* interstitial H in amorphous Ga-Zn oxide (Ga:Zn = 2:1), 168-atom sample no. 1: HSE06 (relaxed in HSE06) (remark: a learned potential made the glass; the activation energy is too high, to judge by measurements) percolation threshold energy for long-range hopping above the most stable site, charge state +1 1.37 eV
* gaseous bis(acetylacetonato)palladium (Pd(acac)2), Pd atom (bonded to 4 O), isolated molecule: r²SCAN ΔSCF on r²SCAN+rVV10 geometries (remark: its lab check passed, but lacked some of these elements; less sure for a transition metal in a compound) core-level Pd 3d5/2 binding-energy shift (relative to Pd bonded to 8 C in gaseous PdCp(allyl)) 0.06 eV, initial-state part of the Pd 3d5/2 shift (relative to Pd bonded to 8 C in gaseous PdCp(allyl)) 0.19 eV, final-state (screening) part of the Pd 3d5/2 shift (relative to Pd bonded to 8 C in gaseous PdCp(allyl)) -0.13 eV
* the reaction Ta((CH3)3CN)(N(CH3)2)* → Ta((CH3)3CN)* + N(CH3)2* on Si-terminated TaSi2(10-12): r²SCAN+rVV10//rev-vdW-DF2 (remark: the same calculation in rev-vdW-DF2 missed its lab check; the barrier may be too low, as DFT didn't follow the whole path) barrier height from the adsorbed reactant to the transition state 1.19 eV
* Cu self-diffusion along the Σ5 (310)[001] symmetric tilt grain boundary in fcc Cu: DFT-PBEsol (remark: the same calculation in r2SCAN missed its lab check) activation energy for diffusion along [001] (including any defect formation energy) 0.61 eV, activation energy for diffusion along [1-30] (including any defect formation energy) 1.04 eV, minimum activation energy over directions, referenced to bulk diffusion -1.46 eV
* Ga dangling bond (backed by three N) with added H near the interface of Al2O3 on Al0.25Ga0.75N(0001), 0.8 Å into the Al0.25Ga0.75N from interface 1, the Ga face, (0001), of Al0.25Ga0.75N against Al2O3: DFT-r2SCAN (remark: one site in one model; a lower structure may be missing; the passivant doesn't stay bonded at the defect; the defect moves or rebonds away from this site; not checked against measurements) binding energy (positive if bound) relative to interstitial H 5.0 Å into the Al0.25Ga0.75N (Fermi level at the VBM of Al0.25Ga0.75N) 0.17 eV
* amorphous Ga-Zn oxide (Ga:Zn = 1:2), Ga atom (neighbours O at 1.85, 1.85, 1.85 and 1.87 Å; nearest metal Ga at 2.73 Å; 4.3 Å from the defect) at an O vacancy (charge +1; the missing O was bonded to 1 Ga and 3 Zn; nearest metals Ga at 2.0 Å, Zn at 2.2 Å, Zn at 2.3 Å, Zn at 2.7 Å and Zn at 3.3 Å): DFT-r2SCAN (remark: a learned potential made the glass; this form is never the stable one in HSE06) s-projected atomic spin population (PAW sphere) 0.003 electrons, atomic p spin population (PAW sphere) -0.001 electrons, net spin of d character in the atom's projector augmented-wave sphere 0.002 electrons
* ring opening of adsorbed cyclo[CCHCH(O)CHCH] to CHCH(O)CHCHC* on W(110): rev-vdW-DF2 (remark: not checked against measurements) reaction energy for separately adsorbed reactants and products -0.57 eV
* CH<sub>2</sub>OH on the Al-terminated (110) surface of Al<sub>3</sub>Ta: r²SCAN+rVV10//rev-vdW-DF2 (remark: the same calculation in rev-vdW-DF2 missed its lab check) formation energy (gas-phase references: CH<sub>4</sub>, H<sub>2</sub>O, H<sub>2</sub>) 0.84 eV
* α-Al2O3 [R-3c], Cr on Al's site, in its lowest form at each charge: DFT-HSE06 (remark: the supercell may bias an open shell's anisotropy; not checked against measurements) biaxial strain coefficient of the formation energy ((001) plane, tensile strain positive) in charge state +1, Fermi energy at the valence-band maximum 35 meV/%, linear coefficient of E<sub>f</sub>(ε) for uniaxial stress in the [100] direction, ε > 0 in tension, charge state +1, ε<sub>F</sub> at the VBM 12 meV/%
* a-Si<sub>3</sub>N<sub>4</sub> with 4.3 NH<sub>2</sub>/nm² and 4.3 NH/nm², inhibitor layer of 1,2,4-triazole (bound by triazole + NH2* → C2H2N3* + NH3), 1.16 nm² cell: r²SCAN+rVV10 (remark: this method missed its lab check on layers' densities and losses; one patch of a glass that a learned potential made; the slab has a lower form; this layer may not form) differential reaction energy per molecule between coverages of 0 and 0.9 nm⁻² -0.49 eV, differential reaction energy per molecule between coverages of 0.9 and 1.7 nm⁻² -0.40 eV, differential reaction energy per molecule between coverages of 1.7 and 2.6 nm⁻² -0.11 eV, differential reaction energy per molecule between coverages of 2.6 and 3.4 nm⁻² 0.06 eV, differential reaction energy per molecule between coverages of 3.4 and 4.3 nm⁻² 0.12 eV
* the aqueous oxidation of the Ge-Ge bond of GeH(GeH3)(SiH3)-GeH3 (a cluster model of SiGe) by HO2⁻, 3 further explicit waters, etchant at 1 mol/L, one-step oxidation: ωB97M-V/SMD//B3LYP-D4 (remark: this method missed its lab check; the change with temperature is unreliable; probably too high, as this functional overestimates saddles with a long O-O bond; ωB97M-V's barriers for Ge and SiGe are far above those from measured etch rates) activation free energy at 80 °C (largest rise from the reactants or any earlier minimum) 132.2 kJ/mol, log10 k (Eyring, per bond, k in s⁻¹, 80 °C, 1 M etchant) -6.7
* gaseous Zr(C15H39N4Si3)(NHtBu) (C15H39N4Si3 has SMILES C[Si](C)(C)[N-]CCN(CC[N-][Si](C)(C)C)CC[N-][Si](C)(C)C), from the crystal with space group Cc, 2 formula units per primitive cell, an ordered model of a disordered crystal: rev-vdW-DF2 dipole moment magnitude 2.10 D, average length of the Zr–N bonds 2.198 angstrom
* Si2ON2 [Cmc21], Pb on Si's site: r²SCAN with HSE06 band edges (remark: spin-orbit coupling matters here, and is left out; the host's gap may be too narrow) transition level ε(0/−2) measured from the VBM 3.74 eV, transition level ε(0/−2) measured down from the CBM 2.88 eV
* wurtzite AlN [P63mc], H on N's site, charge +2, no free-carrier scattering, 1e20 defects/cm³, averaged over directions: r²SCAN + T-matrix and Boltzmann transport (remark: this method missed its lab check on dopants that give free carriers; the defect's scattering is probably a little low) 200 K lattice thermal conductivity 260 W/m·K, 400 K lattice thermal conductivity 124 W/m·K, 600 K lattice thermal conductivity 86.2 W/m·K
* amorphous In-Ga-Zn oxide (In:Ga:Zn = 1:1:2), O atom (bonded to 1 In, 2 Ga and 1 Zn; 3.08 Å from the defect) at an O vacancy holding one H (charge +1; as H on metal; the missing O was bonded to 1 In and 2 Zn; nearest metals Zn at 1.8 Å, In at 2.0 Å, Zn at 2.8 Å, Zn at 2.9 Å and Zn at 3.0 Å): LAK on r²SCAN geometries (remark: such values missed their lab check; a learned potential made the glass) oxygen-17 quadrupolar coupling C_Q 3.28 MHz
* ordered Hf<sub>0.5</sub>Zr<sub>0.5</sub>O<sub>2</sub> [Pc, monoclinic], migration of the helium interstitial, an ordered alloy, path: the lowest for long-range travel within one plane, charge 0: DFT-HSE06 (remark: not checked against measurements) diffusion energy barrier 1.47 eV
* the reaction CH3F* → CH3* + F* on N/Ti-terminated TiN(100): rev-vdW-DF2 (remark: not checked against measurements) reaction energy for separately adsorbed reactants and products -1.72 eV
* OH-passivated 4H-SiC(0001) (one ligand per surface Si) with 3.1 Si–OH sites per nm² converted to Si–F, removal of one surface atom as SiF(g), 0.98 nm² cell: RPBE//r²SCAN+rVV10 (remark: not checked against measurements; an upper bound; on the hexagonally stacked one of this polytype's two terraces; the starting surface has a lower form) energy required for removal at the least strongly held site found, any ligands being taken from the surface 8.37 eV
* Nb(110) + 3.3 F nm⁻² (terrace), etch step *NbO + *F → NbOF(g) (the Nb is an adatom, and takes F from the terrace), 1.23 nm² cell: rev-vdW-DF2//r²SCAN+rVV10 (remark: not checked against measurements; its electronic state is in doubt; the open-shell product is less sure) ΔE to the separated products 4.89 eV
* monoclinic gallia, Tc at the Ga position, most stable configuration of each charge state: DD-r²SCAN (remark: not checked against measurements) relaxation volume for q = +2, E<sub>F</sub> at the VBM 3.5 Å³, relaxation volume for q = +2, E<sub>F</sub> at the CBM 17.8 Å³
* C6H6 adsorbed on Si-terminated tetragonal MoSi2(112) precovered with 16.9 Si per nm², 1.24 nm² cell: rev-vdW-DF2 (remark: the surface itself rearranges; the layer rearranges into a lower form than its reference; the layer has a lower arrangement that the search missed) q<sub>ads</sub> (Bader) -1.10 e, Δφ on adsorption -0.56 eV, harmonic ν<sub>max</sub> of the adsorbate 3091 cm-1
* electron-induced heterolytic dissociation Ru(CO)<sub>3</sub>(N<sub>2</sub>) → Ru(CO)<sub>2</sub>(N<sub>2</sub>)⁻ + CO⁺ in the gas phase: ωB97M-V//ωB97X-D3(BJ) (remark: not checked against measurements; unsure, as CCSD(T) disagrees) thermochemical onset at 0 K 14.50 eV
* reaction Co(Me-amd)* + H* → Co* + HMe-amd* on Co/Si-terminated CoSi(100), HMe-amd: N,N'-dimethylacetamidine, Me-amd: N,N'-dimethylacetamidinate: rev-vdW-DF2 (remark: this method missed its lab check; the saddle is only one stage's, and another may be higher; DFT didn't follow the whole path) activation energy relative to the separately adsorbed reactants 1.61 eV
* OH-terminated wz-CoO(0001), 5.7 bridge-bonded OH per nm², a model for cobalt's native oxide, reaction Ru(EtCp)2 → Ru(EtCp)* + EtCp* (Ru(EtCp)2 = bis(ethylcyclopentadienyl)ruthenium), 1.40 nm² cell: rev-vdW-DF2//r²SCAN+rVV10 (remark: not checked against measurements; this method nearly closes the oxide's gap) reaction energy from the separated reactants to the adsorbed products, with the surface annealed 0.82 eV